Computed values

Task: estimate the PBE result for a substitutional nitrogen impurity at the carbon site (N(C)) (site 6 of 6) in GeSi5C6 (P3m1) (1/24 substitution).
Answer: a-axis lattice constant 3.117 Å, c 15.33 Å, doped-site bond distance d_avg, averaged over the 4 nearest neighbours 1.975 Å and ΔV_atom/V_atom -0.228 %

Task: estimate the LDA result for GaAlIn4Se3S3 (Cm) (remark: doubtful).
Answer: electron effective mass m* 0.30 m_0

Q: What does PBEsol give for a (010) slab of MoTi (Cmmm) (film thickness 6.9 Å)?
A: The DOS near EF (about ±0.2 eV) is 1.178 states/eV per atom.

Task: estimate the r2SCAN result for Ni2LaGe2 (I4/mmm).
Answer: DOS near EF (about ±0.4 eV) 0.711 states/eV per atom